* Nb2O5 (space group Cmmm): PBE lattice constant a 3.851 Å, lattice constant b 13.18 Å, lattice constant c 3.881 Å, density 4.481 g/cm³, mean distance to the nearest neighbour 1.943 Å [observed: Nb2O5 (phase not stated): density 4.6 g/cm³ (given as specific gravity)]
* CrMnFe$_{2}$O$_{6}$ (space group P2$_{1}$/m): PBE+U lattice constant a 4.955 Å, lattice constant b 7.855 Å, lattice constant c 5.253 Å, β of the conventional cell 90.50 °